Task: estimate the PW91 result for a neutral missing arsenic atom (6-fold site) in a sheet of As2Se3 (calculated in a cell of 30 atoms) (remark: doubtful).
Answer: workfunction 5.2 eV

Q: What does PBEsol give for the ordered PtGe0.5Si0.5 (100) surface (Pmma) (film 5.0 angstroms in thickness)?
A: The workfunction is 4.9 eV.

Q: What does PBE give for the (001) surface of MnP-type NiSi (Pnma) (11.2 Å film)?
A: The workfunction is 4.5 eV.
Experiment gives NiSi (Pnma) a work function of 4.84 eV.

Task: estimate the r2SCAN result for the MoRu3 (0001) surface (P63/mmc) (film 8.6 angstroms in thickness).
Answer: workfunction 4.7 eV

Q: What does PBE give for the (100) surface of ZrPtGe2 (Pmn21) (4.1 Å film) (remark: doubtful)?
A: The workfunction is 4.5 eV.

Task: estimate the r2SCAN result for the (101) surface of Zr2Rh (I4/mcm) (6.3 Å film).
Answer: workfunction 3.8 eV

Q: What does r2SCAN give for the orthorhombic MnP (001) surface (Pnma) (film 11.7 angstroms in thickness) (remark: doubtful)?
A: The workfunction is 5.1 eV.

Task: estimate the PBEsol result for the C3Nb2Ta (010) surface (Immm) (film 4.4 angstroms in thickness).
Answer: workfunction 3.4 eV

Q: What does PBE give for the NTi (001) surface (film 10.6 angstroms in thickness)?
A: The workfunction is 2.9 eV.
In the lab, NTi (Fm-3m) shows a work function of 3.9 eV (device electrode).

Task: estimate the PBEsol result for the (10-10) surface of TiMoN2 (P-3m1) (4.9 Å film).
Answer: workfunction 4.4 eV

Task: estimate the LDA result for a two-dimensional structure of HgS2Sn (R3m) (1L) (remark: doubtful).
Answer: workfunction 5.8 eV

Q: What does RPBE give for the body-centered cubic K (111) surface (film 12.2 angstroms in thickness) (remark: doubtful: the k-mesh, or the interpolation on it, may be too coarse)?
A: The workfunction is 2.0 eV.
As measured, K (Im-3m) has a work function of 2.25 eV (mean of literature values).

Q: What does PBEsol give for the ordered Si0.5Ge0.5C (110) surface (P4/mmm) (film 8.5 angstroms in thickness)?
A: The workfunction is 4.6 eV.

Q: What does r2SCAN give for the C3NbTaTi (11-20) surface (P3m1) (film 4.6 angstroms in thickness)?
A: The workfunction is 4.0 eV.

Q: What does rev-vdW-DF2 give for the ordered W0.25Mo0.75 (100) surface (C2/m) (film 13.3 angstroms in thickness)?
A: The workfunction is 5.0 eV.

Task: estimate the LDA result for the Co2FePt (010) surface (C2/m) (film 7.7 angstroms in thickness).
Answer: workfunction 4.9 eV

Q: What does r2SCAN give for the (001) surface of Cu2Sb-type MnAlGe (P4/nmm) (17.5 Å film) (remark: doubtful)?
A: The workfunction is 4.6 eV.

Q: What does LDA give for the α-CTa2 (10-10) surface (film 8.0 angstroms in thickness)?
A: The workfunction is 3.4 eV.

Q: What does PBE give for the CN2Nb2W (11-20) surface (P3m1) (film 5.9 angstroms in thickness)?
A: The workfunction is 4.2 eV.

Q: What does LDA give for the ordered Zr0.25Hf0.75O2 (010) surface (Cmmm) (film 3.5 angstroms in thickness)?
A: The workfunction is 5.9 eV.

Q: What does HSE06 give for the ordered In0.5Al0.5N (10-10) surface (R-3m) (film 5.4 angstroms in thickness) (remark: doubtful: the step to a band edge, which was taken from another method's bands, may not hold here)?
A: The workfunction is 4.3 eV.

Q: What does PBE give for the hcp Pt (10-10) surface (film 4.8 angstroms in thickness)?
A: The workfunction is 5.6 eV.
In experiments on Pt (phase not stated), the work function is 5.65 eV (clean surface in vacuum).

Task: estimate the PBEsol result for the CN2Ti2V (010) surface (Immm) (film 6.2 angstroms in thickness).
Answer: workfunction 3.4 eV

Task: estimate the PBEsol result for the CoCu2 (311) surface (Fm-3m) (film 6.6 angstroms in thickness) (remark: doubtful: the cells may differ in a second way, such as a distortion that only some of them made, so their differences needn't come from the stated change).
Answer: workfunction 4.4 eV